Calculated properties

One excess Os atom in TiB2 (titanium diboride) (P6/mmm, No. 191) (occupying a B site after displacing its B atom) was studied in r2SCAN, where its q_Bader(Os) equals -1.23 e, its magnetic moment on the Os atom equals 0 μB, its relaxation volume equals 26.8 Å3, its closest Os-B contact equals 1.96 Å and its closest Os-Ti contact equals 2.54 Å.

Within r2SCAN, vacancy-assisted Os migration in TaN (tantalum(III) nitride) (P-62m, No. 189) (Ta-site substitutional–vacancy pair, vacancy also on the Ta site) is found to have a QTAIM (Bader) net atomic charge of Os at the saddle point of -0.01 e, an Os magnetic moment at the saddle point of 0.03 μB, a relaxation volume at the saddle point of 4.1 Å3 and a shortest Os-N interatomic distance at the saddle point of 2.00 Å.

Os in an interstitial position in NbC (columbium carbide) (Fm-3m, No. 225) was studied in r2SCAN, where its q_Bader(Os) equals 0.11 e, its magnetic moment on the Os atom equals 0 μB, its relaxation volume equals 25.6 Å3, its closest Os-C contact equals 1.97 Å and its closest Os-Nb contact equals 2.23 Å.

Os migration by the vacancy mechanism in TiN (Fm-3m) (on Ti's site, paired with a vacancy of Ti) was studied in r2SCAN, where its Q_Bader(Os), lowest-energy state equals 1.08 e, its μ(Os) in the lowest-energy state equals 0 μB, its defect relaxation volume in the ground state equals -2.2 Å3 and its minimum Os-N distance in the ground state equals 2.12 Å.

Vacancy-assisted Os migration in HfC (hafnium(IV) carbide) (Fm-3m, No. 225) (C-site substitutional–vacancy pair, vacancy also on the C site) was studied in r2SCAN, where its QTAIM (Bader) net atomic charge of Os at the saddle point equals -1.14 e, its Os magnetic moment at the saddle point equals 0 μB, its relaxation volume at the saddle point equals 22.9 Å3, its shortest Os-C interatomic distance at the saddle point equals 1.97 Å and its shortest Os-Hf interatomic distance at the saddle point equals 2.47 Å.

Within r2SCAN, interstitial Os diffusion in TiSi2 (titanium disilicide) (Fddd, No. 70) (a is the shortest and c the longest lattice vector) is found to have a Q_Bader(Os), lowest-energy state of -2.76 e, a μ(Os) in the lowest-energy state of 0 μB, a defect relaxation volume in the ground state of 27.4 Å3, a minimum Os-Si distance in the ground state of 2.23 Å and a minimum Os-Ti distance in the ground state of 2.58 Å.

Within r2SCAN, interstitial Os diffusion in Ti3SiC2 (titanium carbosilicide) (P63/mmc, No. 194) is found to have a Q_Bader(Os), lowest-energy state of -2.05 e, a μ(Os) in the lowest-energy state of 0 μB, a defect relaxation volume in the ground state of 13.4 Å3, a minimum Os-Si distance in the ground state of 2.30 Å and a minimum Os-Ti distance in the ground state of 2.55 Å.